First-principles data

Q: What does DD-RSH-CAM give for niobium replacing germanium in zincblende Ge$_{0.5}$Si$_{0.5}$ [F-43m]?
A: The highest stable defect charge state is 1 e and the minimum stable charge state is -1 e.

Task: estimate the DFT-HSE06 result for NaTl [P6$_{3}$/mmc] (structure optimized with r2SCAN).
Answer: average Fermi velocity 6.13 ×10⁵ m/s

Q: What does one-shot HSE06 on r2SCAN+rVV10 orbitals and geometries give for a free-standing (100) slab of monoclinic (P21/c) ZrO$_{2}$ with 8 cation layers (clean slab) (remark: not checked against measurements; the k-mesh can miss a band edge)?
A: The ionization energy averaged over both surfaces is 8.26 eV, the electron affinity averaged over both surfaces is 3.15 eV and the calculated energy band gap (counting any surface states) is 5.11 eV.

Q: What does RPBE//rev-vdW-DF2 give for CH$_{3}$NCCH$_{2}$ adsorbed on the Ru (10-11) facet (remark: the same calculation in rev-vdW-DF2 missed its lab check on binding energies)?
A: The harmonic free energy of adsorption at 10 Pa and 200 °C is -0.67 eV, the harmonic free energy of adsorption at 10 Pa and 300 °C is -0.37 eV and the harmonic free energy of adsorption at 10 Pa and 400 °C is -0.07 eV.

Task: estimate the HSE06 ΔSCF on r2SCAN geometries result for an O atom (neighbours Ga at 1.98 Å (which has 5 O), Zn at 1.98 Å (4 O), Ga at 2.02 Å (3 O), Zn at 2.05 Å (4 O); 3.27 Å from the defect) at an O vacancy holding one H (charge -1; as H on metal; the missing O was bonded to 1 In, 1 Ga and 2 Zn; nearest metals Zn at 1.4 Å, Ga at 1.6 Å, Zn at 2.3 Å, In at 2.4 Å and Ga at 3.4 Å) in amorphous In-Ga-Zn-O (In:Ga:Zn = 1:3:2) (remark: not checked against measurements; a learned potential made the glass; it may ionize in a larger cell; metals trap two of the electrons, and in HSE06 such forms are almost never as stable as charge +1; without the cell's charged background, about 0.2 eV higher per unit of positive charge).
Answer: O 1s core-level binding energy shift relative to the O average in the defect-free film 0.08 eV

Q: What does ωB97M-V//ωB97X-D3(BJ) give for the gas-phase ligand exchange Cu(Me-amd) + Si2H6 → CuH + CH3NC(CH3)N(CH3)SiH2SiH3 (Me-amd: N,N'-dimethylacetamidinate)?
A: The Eckart tunnelling correction κ for the highest-energy TS at 100 °C is 1, the Eckart tunnelling correction κ for the highest-energy TS at 200 °C is 1, the Eckart tunnelling correction κ for the highest-energy TS at 300 °C is 1 and the Eckart tunnelling correction κ for the highest-energy TS at 400 °C is 1.

Task: estimate the ωB97X-D3(BJ) result for gaseous MoCl3Br⁻ (quartet, anion of: bromotrichloromolybdenum).
Answer: zero-point vibrational energy (ZPVE) 0.106 eV, lowest harmonic frequency 43 cm^-1 and highest normal-mode frequency (harmonic) 396 cm^-1

Q: What does ωB97M-V/SMD//B3LYP-D4 give for the aqueous cleavage of the Si-N bond of Si(NH2)2-NH in the ring Si(NH2)2NH(SiH2NH)2 (a cluster model of silicon nitride) by water (3 further explicit waters, in pure water, associative path) (remark: this method missed its lab check)?
A: The G(reactant complex) − G(separated reactants) at 25 °C is 14.5 kJ/mol, the Gibbs free energy change at 25 °C from the separated reactants to transition state 1 (Si-O bond-forming step) is 78.9 kJ/mol, the free energy of intermediate 1 (adduct) at 25 °C with respect to the separated reactants is 2.4 kJ/mol, the ΔG of TS2 vs. separated reactants (H transfer, 25 °C) is 37.8 kJ/mol, the free energy of intermediate 2 (an adduct) with respect to the isolated reactants at 25 °C is 35.9 kJ/mol and the G(product complex) − G(separated reactants) at 25 °C is -40.2 kJ/mol.

Q: What does RPBE + dilute-defect thermodynamics give for a silicon-on-platinum antisite in PtSi [Pnma] (remark: not checked against measurements; the crystal distorts easily, so it may depend on the cell)?
A: The effective E$_{f}$ of the defect in stoichiometric material at low T is 1.76 eV.

Task: estimate the DFT-r2SCAN result for zinc blende AlN with Gd on 4.17% of the cation sites (stress-free, one quasi-random Al46Gd2N48 cell) (remark: not checked against measurements).
Answer: lattice parameter a 4.410 angstrom

Q: What does PBEsol (partly with r2SCAN force constants) + T-matrix and Boltzmann transport give for phosphorus replacing magnesium in B1 MgO (1×10²⁰ cm⁻³ of defects in the +1 charge state, neglecting phonon-carrier scattering) (remark: the same calculation in r2SCAN missed its lab check on dopants that give free carriers; the defect's scattering is probably a little low)?
A: The average rate of phonon scattering by defects at 2 THz is 0.61 ns⁻¹, the average rate of phonon scattering by defects at 3 THz is 3.1 ns⁻¹, the average rate of phonon scattering by defects at 4 THz is 10 ns⁻¹, the average rate of phonon scattering by defects at 6 THz is 110 ns⁻¹, the average rate of phonon scattering by defects at 8 THz is 140 ns⁻¹ and the average rate of phonon scattering by defects at 12 THz is 170 ns⁻¹.

Task: estimate the HSE06 on r2SCAN+rVV10 geometries result for antipolar orthorhombic (Pbca) Hf$_{0.5}$Zr$_{0.5}$O$_{2}$ with Y on 6.25% of cation sites, compensating vacancies on 1.56% and uncompensated vacancies on 3.12% of O sites (fully relaxed, single Hf$_{15}$Zr$_{15}$Y$_{2}$O$_{61}$ SQS) (remark: not checked against measurements).
Answer: energy referenced to the polar Pca21 structure -5.4 meV per formula unit

Task: estimate the HSE06 ΔSCF result for a Si atom (bonded to 3 Si at 2.35 to 2.39 Å; 0.0 Å from the defect's centre; 0.3 Å into the Si from the interface) at a Si dangling bond (backed by three Si) (charge -1; 0.3 Å into the Si from the interface) in a stack of HfSiO4 on Si(001) (remark: atoms' shifts narrowly missed their lab check; one small model of the interface; the frozen core made Si's shifts 12% too large in test molecules).
Answer: Si 2p CLS vs. the average BE inside defect-free Si -1.42 eV

Q: What does r2SCAN + a Boltzmann size-effect model give for Ru2Al3 [I4/mmm] ((110) top surface, current along [1-10], single crystal with fully diffuse surfaces) (remark: not checked against measurements; its bulk resistivity comes from a calculation that missed its lab check)?
A: The ρ$_{film}$ (5 nm, 295 K) is 23.9 μΩ-cm, the ρ$_{film}$ (10 nm, 295 K) is 16.3 μΩ-cm and the ρ$_{film}$ (20 nm, 295 K) is 11.7 μΩ-cm.

Q: What does rev-vdW-DF2 give for the (111) face of NiSi [Pnma] (outer planes as cut: Ni/Si/Si/Ni at depths of 0.0/0.1/0.2/0.3 Å, axes: 5.2 × 3.4 × 5.6 Å) (remark: not checked against measurements)?
A: The work function φ is 4.90 eV.
As measured, NiSi (Pnma) has a work function of 4.82 eV.

Q: What does DFT-r2SCAN give for the Ni adatom on Ni/Si-terminated fluorite NiSi2(110) (surface reconstruction not considered) (remark: this method missed its lab check on pure metals' adatoms; a lower path may exist; this ideal face wouldn't be stable in equilibrium)?
A: The migration barrier across [-110] is 1.48 eV.

Task: estimate the r2SCAN+rVV10 result for a free-standing (100) slab of monoclinic (P21/c) HfO$_{2}$ with 6 cation layers (clean film held at -1.5% biaxial lattice strain) (remark: not checked against measurements; the k-mesh can miss a band edge).
Answer: ionization energy averaged over both surfaces 7.58 eV, electron affinity averaged over both surfaces 3.24 eV and calculated energy band gap (counting any surface states) 4.34 eV

Task: estimate the rev-vdW-DF2 result for MoF$_{3}$ adsorbed on the Mo (110) facet (remark: this method missed its lab check on binding energies; some starts fell apart, so it may be short-lived).
Answer: harmonic free energy of adsorption at 10 Pa and 200 °C -2.86 eV, harmonic free energy of adsorption at 10 Pa and 300 °C -2.57 eV and harmonic free energy of adsorption at 10 Pa and 400 °C -2.29 eV

Task: estimate the HSE06 on r2SCAN geometries result for an O atom (neighbours Zn at 1.92 Å (which has 4 O), Zn at 1.99 Å (3 O), Zn at 2.09 Å (4 O); H at 2.29 Å; 1.69 Å from the defect) at an O vacancy holding one H (charge -1; as H on metal; the missing O was bonded to 1 In, 1 Ga and 2 Zn; nearest metals Zn at 1.9 Å, Ga at 1.9 Å, In at 2.2 Å, Zn at 2.3 Å and Zn at 3.4 Å) in amorphous In-Ga-Zn-O (In:Ga:Zn = 5:1:6) (remark: such values missed their lab check; a learned potential made the glass; it may ionize in a larger cell; metals trap two of the electrons, and in HSE06 such forms are almost never as stable as charge +1).
Answer: ¹⁷O QCC (C_Q) -5.41 MHz and EFG tensor asymmetry 0.68

Task: estimate the DFT (LDA) result for rutile TiO$_{2}$ with 2 Al_Ti and 1 V_O per 8-f.u. cell (most stable candidate in the search, -2% biaxially strained (001) layer with Cm symmetry, rutile prototype axes with b ≥ a, monodomain at 0 K with no strain relaxation) (remark: the same calculation in r2SCAN+rVV10 missed its lab check; undoped rutile TiO2 comes out much too soft).
Answer: average static dielectric constant 44.0, static out-of-plane permittivity 62.8, static κ along the a axis 34.6, total (electronic + ionic) dielectric constant along b 34.6 and static ε$_{r}$ along c 62.8

Q: What does PBEsol ΔSCF on r2SCAN+rVV10 geometries give for a Cl atom (in ClMoO2; bonded to Mo) of the adsorbed product of the step MoO2Cl2 → MoO2Cl* + Cl* on Al(111) (clean surface) (surface coverage 0.91 nm⁻²) (remark: its lab check passed, but had no case like this; not fully relaxed in its magnetic state; the product may have lower forms)?
A: The binding energy of the Cl 2p3/2 photoemission line (zero at the Fermi level, calibrated using one measured line) is 198.17 eV.

Q: What does HSE06 on r2SCAN geometries give for a Ga atom (bonded to 4 O at 1.78 to 1.93 Å) in amorphous Ga-Zn oxide (Ga:Zn = 5:1) (defect-free, quenched sample 1) (remark: such values missed their lab check; a learned potential made the glass)?
A: The gallium-71 quadrupolar coupling C_Q is 27.1 MHz.

Q: What does ωB97M-V without VV10//ωB97X-D3(BJ) give for gaseous TaCl(OMe) (name: chloro(methoxo)tantalum) (remark: not checked against measurements; a ground state's spin is unsure; spin-contaminated)?
A: The α$_{iso}$ (static, electronic) is 13.1 Å^3.

Q: What does r2SCAN ΔSCF on r2SCAN+rVV10 geometries give for a C atom (in C5H8O2; bonded to O and 2 C, and to C of the surface) of reacted acetylacetone (enol) (turned into C6H11O2 (with CH3 from the slab, on Si)) on (101) surface of α-cristobalite SiO$_{2}$ with Si-CH$_{3}$ groups at a coverage of 4.9 nm⁻² (surface coverage 0.61 nm⁻²) (remark: its lab check passed, but had no case like this; other products may be lower)?
A: The C 1s XPS peak position on a binding-energy scale zeroed at the adsorbate-free surface's vacuum level and calibrated with one measured line is 291.65 eV.